First-principles data

With ωB97M-V/SMD//B3LYP-D4 with no outer waters, we obtain for the neutral complex [RuF3(OH)(H2O)2] in water (geometry: octahedral, multiplicity: 3) an intrinsic atomic orbital charge on Ru of 1.81 e, a mean intrinsic atomic orbital charge per F ligand of -0.60 e, a mean intrinsic atomic orbital charge per water ligand of 0.20 e, an intrinsic atomic orbital charge on the hydroxide ligand of -0.41 e, an intrinsic atomic orbital charge on the most positive H of 0.454 e and a spin population on Ru of 1.64. Calculations on a S interstitial defect (S$_\text{i}$) in Ir-Al compound IrAl (#221) (under 1 bar each of H2S and H2, if no compound forms) with PBEsol on rescaled r2SCAN geometries (remark: not checked against measurements; the real crystal is probably full of vacancies, unlike this ideal one; the small cell strains the interstitial, raising its energy) yield a log10 of the solubility in S atoms per host atom (100 °C) of -89.0, a log10 of the solubility in S atoms per host atom (400 °C) of -50.3 and a log10 of the solubility in S atoms per host atom (800 °C) of -32.2. With r2SCAN + transition-state theory, we obtain for oxygen vacancy in amorphous In–Ga–Zn–O (In:Ga:Zn = 2:3:1) (174-atom sample no. 7) (remark: a learned potential made the glass; not checked against measurements; a lower path may be missing) an activation energy of the defect's diffusivity (charge +2, 100 to 400 °C) of 1.46 eV and a log10 of the diffusivity's Arrhenius prefactor in cm²/s (charge +2, 100 to 400 °C) of -1.2. With r2SCAN+rVV10//rev-vdW-DF2, we obtain for H/TaSi$_{2}$(10$\bar{1}$2) adlayer system with atomic H on the Si termination (1.53 nm² cell) (remark: not checked against measurements; the surface itself rearranges) a mean formation energy per adsorbate (15.7 per nm², against H2(g)) of -0.23 eV, a mean formation energy per adsorbate (17.7 per nm², against H2(g)) of -0.19 eV and a mean formation energy per adsorbate (21.6 per nm², against H2(g)) of -0.12 eV. Calculations on water-induced Ti–O bond scission in aqueous Ti(OH)$_{3}$-OTi(OH)$_{3}$ (a molecular model of TiO$_{2}$) (3 further explicit waters, in pure water, hydrolysis) with ωB97M-V/C-PCM//B3LYP-D4 (remark: this method missed its lab check; the metal has fewer neighbors than in many solids, so may react far more easily than its film; the metal may hold too few waters; ωB97M-V's barriers on metals are below measured ones; forms with a further bridge, which can be much lower, were left out) yield a Gibbs energy barrier at 25 °C (largest rise from the reactants or any minimum reached first) of 40.0 kJ/mol and a log10 of the Eyring rate per bond in s⁻¹ (25 °C, in pure water) of 5.8. Calculations on the gas-phase dissociation In(acac) → In + acac (acac: acetylacetonato) with PBE0-D3(BJ)//ωB97X-D3(BJ) (remark: not checked against measurements) yield a bond dissociation energy at 0 K of 3.78 eV. With PBEsol, we obtain for the solute element Au at the (0001)-oriented free surface of ruthenium (#194) (unreconstructed, with the A step (close-packed, with a square microfacet), on the vicinal (01-19) surface with terraces 10.5 Å wide on average, between A and B steps in turn, one Au per 8.1 Å of step, with Au in place of a top-layer Ru atom at the step's foot) (remark: converged only to about 0.04 eV) a change in the work function from the clean surface's of 0.00 eV. With r2SCAN-D4//ωB97X-D3(BJ), we obtain for the gas-phase dissociative electron attachment e⁻ + ZnEtPh → ZnPh⁻ + C2H5 (remark: not checked against measurements) a thermochemical threshold energy at 0 K of 1.56 eV. With LAK + Boltzmann transport with a constant mean free path, we obtain for the Y-In compound Y$_{3}$In$_{5}$ (#63) (r2SCAN structure, axes b < a < c) (remark: the same calculation in r2SCAN missed its lab check; the mean Hall coefficient's sign depends on the scattering that is assumed) an apparent carrier density from the size of the mean Hall coefficient at 295 K of 35.0 ×10²² cm⁻³ and a Hall mobility at 295 K per nm of mean free path of 0.0760 cm²/(V s). With ωB97M(2)//PBE0-D3(BJ), we obtain for gaseous [MnI2]2 (remark: a ground state's spin is unsure) an energy of the undecet relative to the singlet of 8.6 kJ/mol. With r²SCAN, we obtain for an In atom (bonded to 5 O; to 6 O without the defect; 2.33 Å from the defect) at an O vacancy (charge +2; the missing O was bonded to 2 In and 1 Zn; nearest metals Zn at 2.0 Å, In at 2.1 Å, In at 2.3 Å, Zn at 2.7 Å and Zn at 3.1 Å) in a-InGaZnO$_{4}$ (remark: not checked against measurements; a learned potential made the glass; without the cell's charged background, about 0.2 eV higher per unit of positive charge; with the core hole its sign may differ) an initial-state In 1s binding-energy shift (relative to its element's mean in the defect-free film) of 0.20 eV and an initial-state In 1s binding-energy shift (relative to the same atom without the defect) of 0.33 eV. With r2SCAN+rVV10, we obtain for In-doped, O-deficient tetragonal ZrO$_{2}$ (P42/nmc) with In on 6.25% of cation sites and compensating vacancies on 1.56% of O sites (clamped to the polar phase's (001) plane at -2% biaxial strain, in its own lowest orientation, one quasi-random Zr30In2O63 cell) an effective coordination number of In of 6.4, a mean bond length of In of 2.194 Å, an effective coordination number of Zr of 6.9, a mean bond length of Zr of 2.149 Å, an effective coordination number of O of 3.5 and a mean bond length of O of 2.151 Å.